Computed values

According to harmonic transition-state theory on rev-vdW-DF2, the surface reaction MoO2F2_ads → MoOF2_ads + O_ads on Mo(110) with 3.6 × 10¹⁴ cm⁻² of preadsorbed C2H5 (in-plane cell area 1.12 nm²) (remark: this method missed its lab check on clean surfaces' barriers; the layer rearranges into a higher form than its reference, and a lower one may exist; may be too fast, as any rise to the separated fragments isn't counted) has a log10 of the forward rate constant in s⁻¹ (200 °C) of 10.0, a log10 of the forward rate constant in s⁻¹ (300 °C) of 10.5, a log10 of the forward rate constant in s⁻¹ (400 °C) of 10.9 and a log10 of the reaction probability per collision from the gas (300 °C, if the layer doesn't block it) of 0.0.
At the DD-r²SCAN level, an interstitial copper atom in corundum (Al2O3) (net magnetization 1 μB (q = 0), 0 μB (q = -1), metastable geometry for q = 0) (remark: one charge is never the lowest (negative U); one vibration describes it poorly; from an extrapolated curve; such barriers missed their lab check, and real ones can be far lower) shows a classical capture barrier from the configuration-coordinate curves (electron capture at charge 0) of 0.00 eV.
At the r²SCAN on r²SCAN+rVV10 geometries level, a C atom (bonded to 2 C and N) of intact adsorbed aniline on clean In0.5Ga0.5As(110) surface (adsorbate coverage of 0.69 per nm²) (remark: the alloy is an ordered stand-in; less sure, as electrons probably drifted into a level that the hole pulls down) shows a Bader charge of C (with the core hole, counting its charge) of -0.88 e and an adsorbate's gain of Bader electrons with the core hole (which overstates the charge transfer) of 0.26.
According to transition-state theory on RPBE with PBEsol's prefactor, a single Al adatom at an A step (with a square microfacet) of Zr(0001) (remark: the same calculation in r2SCAN+rVV10 missed its lab check on barriers; the program warned about an electronic state; the slab's magnetism may be an artefact; the prefactor is assumed, and may be tenfold off) has a rate per path of descending the step by exchange (25 °C) of 5.3e+09 s⁻¹, a rate per path of descending the step by exchange (100 °C) of 2e+10 s⁻¹ and a rate per path of descending the step by exchange (250 °C) of 9e+10 s⁻¹.
At the RPBE//r²SCAN+rVV10 level, the etch step (*Si)3Si(OH) + HF(g) + H2O(g) → (*Si)2SiF(OH) + *SiH + H2O(g) (HF breaking the Si-Si back bond, with H2O as the proton's relay) on OH-terminated Si(111) (one OH per top-layer Si) (simulation cell of 1.15 nm²) (remark: not checked against measurements) shows a co-adsorption energy of both molecules before reaction (negative if bound) of -0.82 eV, a reaction energy (from the separated reactants to the separated products) of -0.11 eV, a reaction energy (from the separated reactants to the adsorbed products, before desorption) of -0.30 eV and a desorption energy of the gaseous product of 0.19 eV.
At the rev-vdW-DF2 level, the reaction NiO(tmeda)* → NiO* + tmeda* on Ni(111) (tmeda: tetramethylethylenediamine) (remark: this method puts whole depositions too far uphill) shows a reaction energy (each species adsorbed separately) of 1.16 eV.
According to ωB97M-V/SMD//B3LYP-D4 with 12 explicit outer waters, the equilibrium [TaO(OH)4(H2O)]⁻ + C7H6O3 ⇌ [TaO(C7H4O3)(OH)2(H2O)]⁻ + 2 H2O in aqueous solution (ligand, in any protonation state: salicylate) (remark: not checked against measurements, and ωB97M-V/SMD's mean absolute error on binding constants is 2.5 log units) has a log10 of the equilibrium constant at 25 °C of 9.9 and a standard Gibbs energy of reaction at 25 °C of -56.5 kJ/mol.
According to r²SCAN with HSE06 band edges, palladium at the dysprosium position in cubic Dy2O3 (Wyckoff 8a site with 6 O neighbours, mean distance 2.28 Å, under the most favourable growth conditions, Δμ_Pd = -0.15 eV and Δμ_Dy = -7.83 eV relative to the elemental phases) (remark: the guest's 4f shell is frozen; not checked against measurements) has a formation energy with Fermi level at valence band top (charge +1) of -0.76 eV, a formation energy with Fermi level at valence band top (charge 0) of 1.63 eV, a formation energy with Fermi level at valence band top (charge -1) of 4.30 eV, a formation energy with Fermi level at valence band top (charge -2) of 8.26 eV, a formation energy with Fermi level at valence band top (charge -3) of 12.32 eV and a formation energy with Fermi level in mid gap of 1.58 eV.